DFT results

simple cubic Sn
functional: DFT-PBEsol
remark: doubtful
density of states within about 0.2 eV of the Fermi level: 0.568 states/eV per atom
mean Fermi velocity: 13.34 10⁵ m/s

rhombohedral NaAsF6 [R-3]
functional: PBE0@PBE
theoretical band gap: 8.63 eV

MoS$_2$, 2D form, uniaxial strain of +1.6% in the sheet plane, transverse to the shortest primitive vector
functional: DFT (LDA)
lowest optical phonon at the zone centre (negative if imaginary): 285.5 cm⁻¹

ordered WSe$_{1.75}$Te$_{0.25}$ [Pm], (001) biaxial strain, ε = -0.8%
functional: rev-vdW-DF2
theoretical band gap: 0.91 eV

WS$_3$ [P4/ncc]
functional: DFT-PBE
theoretical smallest direct gap: 0.945 eV

Mo2Co3Ni3 [Pmmm]
functional: MACE-MPA-0 (machine-learned potential)
volume: 11.7 Å³ per atom

ordered Ta$_{0.25}$Nb$_{0.75}$As$_{0.5}$P$_{0.5}$ [Cm]
functional: PET-OMat-S (machine-learned potential)
remark: without LO-TO splitting
top optical phonon: 364 cm⁻¹

ordered InCl$_{0.5}$I$_{0.5}$ [Amm2]
functional: r2SCAN+rVV10
theoretical band gap: 1.17 eV